Calculated properties

compound	symmetry	case	method	remark	result
Ba2Zr7O16	R-3	N at the O position, site 18f at 0.01 0.29 0.14	r2SCAN with HSE06 band edges	further charges may be stable	emission width at 300 K (electron capture at charge 0) 0.70 eV
LaTi0.75Pd0.25O3	Pnma	random alloy	hybrid DFT (HSE06)	The cell didn't keep the structure that is given, since its atoms moved up to 1.2 Å from their sites, so its values are those of a distorted form	calculated band gap 1.6 eV
ScAl3C3	P63/mmc	Al on the C site, site 4f at 1/3 2/3 0.09	r2SCAN with HSE06 band edges	further charges may be stable	transition level above valence band (0/-1) 0.71 eV; transition level below conduction band (0/-1) 0.03 eV
6H-SrIrO3	-	(001) slab, half a layer of Ir termination above O	DFT (r2SCAN)	-	surface energy 1.3 J/m²
ScSe2	C2/m	O at the Se position, site 4i at 0.19 0 0.72, in the growth that favours it most	r2SCAN with HSE06 band edges	-	formation energy with Fermi level at valence band top (charge 0) 0.87 eV; formation energy with Fermi level at valence band top (charge -2) 3.20 eV
Ca3MgO4	Pmmm	(010) slab, CaMgO2 termination above Ca2O2, from the bulk band edges	DFT (r2SCAN)	-	ionization energy 5.0 eV
BeGeP2	I-42d	H interstitial, in the growth that favours it most	r2SCAN with HSE06 band edges	-	formation energy with Fermi level at valence band top (charge +1) 1.12 eV; formation energy with Fermi level at valence band top (charge 0) 2.55 eV; formation energy with Fermi level at valence band top (charge -1) 3.67 eV
InSb2S4Cl	C2/m	O at the Cl position	hybrid DFT (HSE06)	-	transition level above valence band (0/-1) 0.01 eV; transition level below conduction band (0/-1) 2.19 eV
La2MgZnTe5	Cmc21	Al at the Zn position	r2SCAN+rVV10 with HSE06 band edges	further charges may be stable	transition level above valence band (+1/0) 1.34 eV; transition level below conduction band (+1/0) 0.04 eV
CoTi2S4	C2/m	(100) slab, Co termination above 2 S	DFT (r2SCAN)	-	work function 3.4 eV
NiMn4O8	C2/m	(31-2) slab, O termination above O and Mn, from the bulk band edges	hybrid DFT (HSE06)	-	ionization energy 7.2 eV
BiSnSbO6	P-31c	O vacancy, in the growth that favours it most	r2SCAN with HSE06 band edges	further charges may be stable	formation energy with Fermi level in mid gap 1.64 eV
Ag2HgSiS4	Pmn21	S on the Si site, in the growth that favours it most	r2SCAN with HSE06 band edges	-	formation energy with Fermi level at valence band top (charge +2) 1.05 eV; formation energy with Fermi level at valence band top (charge +1) 1.38 eV; formation energy with Fermi level at valence band top (charge 0) 2.04 eV; formation energy with Fermi level at valence band top (charge -2) 3.67 eV
wurtzite GaN	P63mc	P on N's site next to interstitial N	hybrid DFT (HSE06)	-	net spin moment (charge +1) 0 μB; net spin moment (charge 0) 1 μB; net spin moment (charge -1) 0 μB
2H-tungsten disulfide	-	H–vacancy complex (H_i–V_W)	DFT (r2SCAN)	-	binding energy (positive if they attract) (v_W(-1) + H_i(+1) → v_W–H_i(0)) 1.63 eV; binding energy (positive if they attract) (v_W(-2) + H_i(+1) → v_W–H_i(-1)) 2.09 eV; binding energy (positive if they attract) (v_W(-2) + H_i(0) → v_W–H_i(-2)) 2.22 eV
wurtzite cadmium selenide	-	Hf at the Cd position	hybrid DFT (HSE06)	further charges may be stable	transition level above valence band (+2/+1) 1.52 eV; transition level below conduction band (+2/+1) 0.07 eV; transition level above valence band (+1/0) 1.57 eV; transition level below conduction band (+1/0) 0.02 eV
Hf2ZrAl	P4/mmm	(001) slab, ZrAl termination above 2 Hf	DFT (r2SCAN)	-	work function 3.4 eV
Na3AlS3	P21/c	(10-2) slab, Na termination above Na	DFT (r2SCAN)	-	surface energy 0.3 J/m²
Pd2TiIn	Fm-3m	neutral In vacancy, In-rich	DFT (r2SCAN)	-	formation energy 1.9 eV
4H-SiC	P63mc	Ta on Si's site, site 2a at 0 0 0	r2SCAN with HSE06 band edges	further charges may be stable	emission width at 300 K (hole capture at charge 0) 0.41 eV
Ni2HfSb	P63/mmc	dilute Si solute	DFT (r2SCAN)	it replaces Sb	heat of solution at saturation 0.41 eV; change of volume -7.9 Å³ per solute atom
germanium selenide	P63mc	-	r2SCAN+rVV10	-	exfoliation energy 28.3 meV/Å²; exfoliation energy 173 meV/atom; layer step in vacuum level 0.31 eV; layer thickness between outermost nuclei 1.43 Å
MnAlTe4	P2/m	-	r2SCAN+rVV10	-	exfoliation energy 19.9 meV/Å²; exfoliation energy 86 meV/atom; exfoliation energy from a better stacking 22.1 meV/Å²; layer states at Fermi level 0.29 per eV per atom; layer work function 5.34 eV
2H-tungsten diselenide	-	Na at the W position	DD-RSH-CAM	-	transition level above valence band (0/-1) 0.51 eV; transition level below conduction band (0/-1) 1.01 eV; transition level above valence band (-1/-2) 0.97 eV; transition level below conduction band (-1/-2) 0.55 eV